{"compound": "BaPdAg2 intermetallic", "space_group": "R-3m", "method": "GGA-PBEsol", "density of states within about 0.2 eV of the Fermi level [states/eV per atom]": 0.406, "mean Fermi velocity [10⁵ m/s]": 6.240}
{"compound": "NiCu5 intermetallic", "space_group": "Amm2", "method": "HSE", "density of states within about 0.2 eV of the Fermi level [states/eV per atom]": 0.289}
{"compound": "Au4Cu5Zn intermetallic", "system": "(100) slab, thickness: approx. 13 Å, indexing: ordered cell, substitution: Ag for outermost Au", "method": "HSE", "density of states within about 0.2 eV of the Fermi level [states/eV per atom]": 0.222}
{"compound": "tantalum ruthenium germanide (TaRu3Ge2)", "system": "(101) slab, thickness: approx. 11 Å, indexing: ordered cell, substitution: Ni for outermost Ru", "method": "r²SCAN", "density of states within about 0.2 eV of the Fermi level [states/eV per atom]": 0.508}
{"compound": "Pd2InGa", "space_group": "P63/mmc", "system": "(11-20) surface, 8.3 Å film", "method": "WC", "density of states within about 0.2 eV of the Fermi level [states/eV per atom]": 0.414}
{"compound": "IrCo8 intermetallic", "space_group": "I4/mmm", "method": "GGA-PBEsol", "density of states within about 0.2 eV of the Fermi level [states/eV per atom]": 1.281, "spin polarisation near the Fermi level [%]": -46.95, "shear modulus (Hill average) [GPa]": 121.2, "Young's modulus (Hill average) [GPa]": 311.1, "elastic constant C11 [GPa]": 435.2, "elastic constant C12 [GPa]": 91.68}
{"compound": "ScHfP2", "space_group": "R-3m", "method": "HSE", "density of states within about 0.2 eV of the Fermi level [states/eV per atom]": 0.294, "mean Fermi velocity [10⁵ m/s]": 8.040}
{"compound": "Hf3Zn2In intermetallic", "system": "(101) slab, approximately 12 Å in thickness, {301}-oriented in the parent tetragonal frame, silver in place of the outermost zinc", "method": "r²SCAN", "density of states within about 0.2 eV of the Fermi level [states/eV per atom]": 0.897}
{"compound": "NbRhPtCu intermetallic", "space_group": "I-4m2", "method": "HSE", "density of states within about 0.2 eV of the Fermi level [states/eV per atom]": 0.347, "mean Fermi velocity [10⁵ m/s]": 6.852}
{"compound": "SnSi3C", "space_group": "Imm2", "method": "OFR2", "density of states within about 0.2 eV of the Fermi level [states/eV per atom]": 0.083}
{"compound": "Ti6RuCu5 intermetallic", "space_group": "Cmm2", "system": "(010) surface, slab thickness = 6.5 Å", "method": "HSE", "density of states within about 0.2 eV of the Fermi level [states/eV per atom]": 0.486}
{"compound": "CsCl-type SmRh", "method": "r²SCAN", "density of states within about 0.2 eV of the Fermi level [states/eV per atom]": 3.680, "mean Fermi velocity [10⁵ m/s]": 0.977, "spin polarisation near the Fermi level [%]": 82.18, "largest spin moment on one atom [μB]": 5.237}
{"compound": "Au2Ag3 intermetallic", "system": "(100) slab, thickness ≈ 10 Å, Cu substituted for the outermost Ag", "method": "HSE", "remark": "doubtful", "density of states within about 0.2 eV of the Fermi level [states/eV per atom]": 0.223}
{"compound": "LaYPt2 intermetallic", "space_group": "Amm2", "system": "(010) surface, slab thickness = 7.6 Å", "method": "r2SCAN+D3(BJ)-ATM", "density of states within about 0.2 eV of the Fermi level [states/eV per atom]": 0.700}
{"compound": "Ba2SrMg intermetallic", "space_group": "P4mm", "system": "(110) surface, slab thickness = 15.0 Å", "method": "BEEF-vdW", "density of states within about 0.2 eV of the Fermi level [states/eV per atom]": 1.454}
{"compound": "selenium (Se)", "space_group": "Cmcm", "system": "(100) surface, slab thickness = 12.4 Å", "method": "GGA-PBEsol", "remark": "doubtful", "density of states within about 0.2 eV of the Fermi level [states/eV per atom]": 0.257}
{"compound": "zirconium nitride (Zr2N)", "space_group": "P-3m1", "system": "(10-10) surface, slab thickness = 5.6 Å", "method": "HSE", "density of states within about 0.2 eV of the Fermi level [states/eV per atom]": 0.921}
{"compound": "Y3Zn2Ga intermetallic", "system": "(110) slab, thickness ≈ 8 Å, In substituted for the outermost Ga", "method": "LDA", "density of states within about 0.2 eV of the Fermi level [states/eV per atom]": 0.824}
{"compound": "La2PdGa10", "system": "(101) film, about 13 Å thick (on the ordered crystal's own axes), with In for the outermost Ga", "method": "HSE12s", "density of states within about 0.2 eV of the Fermi level [states/eV per atom]": 0.267}
{"compound": "Sc3Pt2Al intermetallic", "space_group": "Immm", "system": "(100) surface, slab thickness = 5.3 Å", "method": "LDA", "density of states within about 0.2 eV of the Fermi level [states/eV per atom]": 0.875}
{"compound": "TaV2Mn3 intermetallic", "space_group": "P4/mmm", "system": "(101) surface, slab thickness = 8.3 Å", "method": "SG4", "density of states within about 0.2 eV of the Fermi level [states/eV per atom]": 0.947}
{"compound": "Mg5AgIn4", "space_group": "P4/mmm", "system": "(110) surface, 6.9 Å film", "method": "r2SCAN+SOC", "density of states within about 0.2 eV of the Fermi level [states/eV per atom]": 0.498}
{"compound": "PdCuZnAl intermetallic", "space_group": "P4mm", "system": "(110) surface, slab thickness = 12.9 Å", "method": "r2SCAN+D3(BJ)", "remark": "doubtful", "density of states within about 0.2 eV of the Fermi level [states/eV per atom]": 0.294}
{"compound": "HgBi2 intermetallic", "space_group": "P-3m1", "system": "(10-10) surface, slab thickness = 15.6 Å", "method": "HISS+SOC", "density of states within about 0.2 eV of the Fermi level [states/eV per atom]": 0.347}
{"compound": "NbV4Pt5 intermetallic", "space_group": "P4/mmm", "system": "(101) surface, slab thickness = 10.7 Å", "method": "GGA-PBEsol", "density of states within about 0.2 eV of the Fermi level [states/eV per atom]": 1.190}
{"compound": "Cu8Sn", "space_group": "I4/mmm", "system": "(100) surface, 7.8 Å film", "method": "LDA", "remark": "doubtful", "density of states within about 0.2 eV of the Fermi level [states/eV per atom]": 0.325}
{"compound": "HfCu4Zn4", "space_group": "I4/mmm", "system": "(100) surface, 4.2 Å film", "method": "HSE", "remark": "doubtful", "density of states within about 0.2 eV of the Fermi level [states/eV per atom]": 0.292}
{"compound": "Mg2Pd3Sn3", "space_group": "P63/mcm", "system": "(11-20) surface, 7.9 Å film", "method": "GGA-PBEsol", "remark": "doubtful", "density of states within about 0.2 eV of the Fermi level [states/eV per atom]": 0.490}
{"compound": "lanthanum platinum phosphide (La3Pt3P2)", "system": "(001) slab, thickness: approx. 8 Å, indexing: ordered cell, substitution: Pd for outermost Pt", "method": "HSE", "density of states within about 0.2 eV of the Fermi level [states/eV per atom]": 0.257}
{"compound": "yttrium bismuth selenide (Y5Bi4Se)", "space_group": "I4/m", "system": "(110) surface, slab thickness = 6.9 Å", "method": "LDA", "density of states within about 0.2 eV of the Fermi level [states/eV per atom]": 0.423}
{"compound": "Ti3Mo2 intermetallic", "space_group": "R-3m", "system": "(0001) surface, slab thickness = 9.1 Å", "method": "WC", "density of states within about 0.2 eV of the Fermi level [states/eV per atom]": 1.323}
{"compound": "MgYPdAu", "space_group": "F-43m", "system": "(110) surface, 9.6 Å film", "method": "HSE", "density of states within about 0.2 eV of the Fermi level [states/eV per atom]": 0.533}